First-principles data

| Crystal | Space group | Case | Method | Surface formation energy [J m-2] |
|---|---|---|---|---|
| ilmenite cadmium titanate(10-14) surface | R-3, No. 148 | - | DFT (r2SCAN) | 0.92 |
| Cs2TlAgF6 | Fm-3m | (111) surface | r²SCAN+rVV10 | 0.50 |
| fluoranil(11-1) surface | P2₁/c, No. 14 | - | r²SCAN+rVV10 | 0.17 |
| Th3Si2 | P4/mbm | (310) surface | DFT (r2SCAN) | 1.42 |
| CoMnSi₂(010) surface | P2₁, No. 4 | nonmagnetic calculation | DFT (PBEsol) | 2.49 |
| Bi₄Cu₃Nd₃(310) surface | I-43d, No. 220 | - | DFT (r2SCAN) | 0.95 |
| Ca₂As₃(10-1) surface | P2/c, No. 13 | - | DFT (r2SCAN) | 0.57 |
| Mg₂AsN₃(110) surface | Cmc2₁, No. 36 | - | DFT (r2SCAN) | 1.68 |
| Mn₃W₂Si(10-13) surface | P6₃/mmc, No. 194 | - | DFT (r2SCAN) | 2.92 |
| Ni₉NbSc₂(0001) surface | P6₃/mmc, No. 194 | nonmagnetic calculation | DFT (r2SCAN) | 2.07 |
| Al₃FeSi₂(100) surface | Pbcn, No. 60 | nonmagnetic calculation | DFT (PBEsol) | 1.53 |
| Hf₅Si₃(10-12) surface | P6₃/mcm, No. 193 | - | DFT (r2SCAN) | 2.03 |